| formula | space group | method | result |
|---|---|---|---|
| Zr3O | P6322 | DFT-r2SCAN | calculated band gap 0.00 eV |
| La4SiSe2S | P2/m | r2SCAN+rVV10 | mean interband ε2 from 800 to 2500 nm 4.7 |
| Li2Mn(CO3)(SO4) | P21/m | DFT-HSE06 | calculated least direct gap 5.84 eV |
| CoNiPd2 | P4/mmm | DFT-r2SCAN | interband ε2 (0.5 eV) 53; interband ε2 (0.75 eV) 42; interband ε2 (1 eV) 39; interband ε2 (1.25 eV) 35; interband ε2 (1.5 eV) 33; interband ε2 (2 eV) 22 |